Computed values

Crystal  Space group  Case  Functional  Remark  Result
NbIr  No. 123  -  PBEsol  not checked against measurements; the lattice has imaginary phonons at 295 K in one or more functionals  Sharvin conductance per unit area through the (001) plane 1.16 ×10¹⁵ S/m²; Sharvin conductance per unit area through the (100) plane 1.23 ×10¹⁵ S/m²; Sharvin conductance per unit area through the (110) plane 1.37 ×10¹⁵ S/m²; Sharvin conductance per unit area through the (101) plane 1.32 ×10¹⁵ S/m²; Sharvin conductance per unit area through the (111) plane 1.37 ×10¹⁵ S/m²; ballistic conductance per area, mean over all planes 1.32 ×10¹⁵ S/m²
Pt₂CuIn  No. 123  -  LAK  not checked against measurements  Sharvin conductance per unit area through the (001) plane 0.585 ×10¹⁵ S/m²; Sharvin conductance per unit area through the (100) plane 0.445 ×10¹⁵ S/m²; Sharvin conductance per unit area through the (110) plane 0.452 ×10¹⁵ S/m²; Sharvin conductance per unit area through the (101) plane 0.544 ×10¹⁵ S/m²; Sharvin conductance per unit area through the (111) plane 0.521 ×10¹⁵ S/m²; ballistic conductance per area, mean over all planes 0.506 ×10¹⁵ S/m²
C14 Laves phase KPb₂  -  r2SCAN structure  r²SCAN + spin-orbit coupling  -  Sharvin conductance per unit area through the (0001) plane 0.267 ×10¹⁵ S/m²; Sharvin conductance per unit area through the (101̄0) plane 0.255 ×10¹⁵ S/m²; Sharvin conductance per unit area through the (112̄0) plane 0.262 ×10¹⁵ S/m²; Sharvin conductance per unit area through the (101̄1) plane 0.277 ×10¹⁵ S/m²
Pd₅In₃  No. 55  r2SCAN structure, axes c < a < b  HSE06  -  Sharvin conductance per unit area through the (001) plane 0.491 ×10¹⁵ S/m²; Sharvin conductance per unit area through the (100) plane 0.462 ×10¹⁵ S/m²; Sharvin conductance per unit area through the (010) plane 0.458 ×10¹⁵ S/m²; Sharvin conductance per unit area through the (110) plane 0.446 ×10¹⁵ S/m²; Sharvin conductance per unit area through the (101) plane 0.481 ×10¹⁵ S/m²; Sharvin conductance per unit area through the (011) plane 0.493 ×10¹⁵ S/m²
Ni₂Ga  No. 194  r2SCAN structure  LAK  the lattice has imaginary phonons at 295 K in one or more functionals  Sharvin conductance per unit area through the (0001) plane 0.457 ×10¹⁵ S/m²; Sharvin conductance per unit area through the (101̄0) plane 0.744 ×10¹⁵ S/m²; Sharvin conductance per unit area through the (112̄0) plane 0.720 ×10¹⁵ S/m²; Sharvin conductance per unit area through the (101̄1) plane 0.647 ×10¹⁵ S/m²
Y3Cu4Sn4  Immm  r2SCAN structure, axes a < b < c  LAK  -  Sharvin conductance per unit area through the (001) plane 0.172 ×10¹⁵ S/m²; Sharvin conductance per unit area through the (100) plane 0.260 ×10¹⁵ S/m²; Sharvin conductance per unit area through the (010) plane 0.198 ×10¹⁵ S/m²; Sharvin conductance per unit area through the (110) plane 0.261 ×10¹⁵ S/m²; Sharvin conductance per unit area through the (101) plane 0.256 ×10¹⁵ S/m²; Sharvin conductance per unit area through the (011) plane 0.201 ×10¹⁵ S/m²
La₃Ni₃Zn  No. 63  r2SCAN structure, axes a < b < c  LAK  -  Sharvin conductance per unit area through the (001) plane 0.317 ×10¹⁵ S/m²; Sharvin conductance per unit area through the (100) plane 0.441 ×10¹⁵ S/m²; Sharvin conductance per unit area through the (010) plane 0.287 ×10¹⁵ S/m²; Sharvin conductance per unit area through the (110) plane 0.424 ×10¹⁵ S/m²; Sharvin conductance per unit area through the (101) plane 0.436 ×10¹⁵ S/m²; Sharvin conductance per unit area through the (011) plane 0.315 ×10¹⁵ S/m²
SrHg₂In₂  No. 139  r2SCAN structure  r²SCAN + spin-orbit coupling  -  Sharvin conductance per unit area through the (001) plane 0.333 ×10¹⁵ S/m²; Sharvin conductance per unit area through the (100) plane 0.516 ×10¹⁵ S/m²; Sharvin conductance per unit area through the (110) plane 0.497 ×10¹⁵ S/m²; Sharvin conductance per unit area through the (101) plane 0.507 ×10¹⁵ S/m²; Sharvin conductance per unit area through the (111) plane 0.492 ×10¹⁵ S/m²